Calculated properties

low-cristobalite SiO2(101) (single-silanol coverage: 4.9 nm⁻²), band of the O-H stretch of weakly hydrogen-bonded OH bonded to Si (2 modes per cell) at the reacting site before the step O-H* + SiMe3Cl → O-SiMe2Cl* + CH4, 1.6 nm² cell by r2SCAN+rVV10 (remark: such values missed their lab check in r2SCAN+rVV10; rough for a hydrogen-bonded group) -> Morse estimate of the anharmonic vibrational wave number 3499 1/cm
(0001)-oriented β-Si3N4 with 6.0 NH2 and 6.0 NH surface species per nm², band of the N-H stretch of hydrogen-bonded NH bonded to two Si (the lower in wavenumber of 2 such; one mode per cell) at the reacting site after the step N-H* + SiH2I2 → N-SiH2I* + HI, 1.5 nm² cell by r2SCAN+rVV10 (remark: such values missed their lab check in r2SCAN+rVV10; the product may have lower forms; rough for a hydrogen-bonded group) -> Morse estimate of the anharmonic vibrational wave number 3017 1/cm
hydroxylated α-Al2O3(0001) slab bearing 15.3 bridging OH per square nanometer of surface, band of the O-H stretch of hydrogen-bonded OH bonded to two Al (one mode per cell) at the reacting site after the step O-MoF5* + H2O → O-MoF4(OH)* + HF (earlier: MoF6 binds at O-H and loses F as HF), 1.4 nm² cell by r2SCAN+rVV10 (remark: such values missed their lab check in r2SCAN+rVV10; the product may have lower forms; rough for a hydrogen-bonded group) -> Morse estimate of the anharmonic vibrational wave number 3537 1/cm
hydroxylated (-111)-oriented monoclinic HfO2 surface with 2.3 × 10¹⁴ terminal and 2.3 × 10¹⁴ bridging OH per cm², band of the O-H stretch of hydrogen-bonded OH bonded to two Hf (the higher in wavenumber of 2 such; one mode per cell) at the reacting site after the step O-H* + WF6 → O-WF5* + HF, 1.3 nm² cell by r2SCAN+rVV10 (remark: such values missed their lab check in r2SCAN+rVV10; the product may have lower forms; rough for a hydrogen-bonded group) -> Morse estimate of the anharmonic vibrational wave number 3349 1/cm
NH2/H-terminated AlN(10-10) (one NH2 on each surface Al, one H on each surface N), band of the symmetric N-H stretch of weakly hydrogen-bonded NH2 bonded to Al and Mo (one mode per cell) at the reacting site after the step N-H* + MoO2Cl2 → N-MoO2Cl* + HCl, 0.9 nm² cell by r2SCAN+rVV10 (remark: the product may have lower forms; rough for a hydrogen-bonded group) -> Morse estimate of the anharmonic vibrational wave number 3212 1/cm
GaN(10-10), with one NH2 on each top Ga and one H on each top N, band of the N-H stretch of weakly hydrogen-bonded NH bonded to three Ga (6 modes per cell), 1.0 nm² cell by r2SCAN+rVV10 (remark: rough for a hydrogen-bonded group) -> Morse estimate of the anharmonic vibrational wave number 3156 1/cm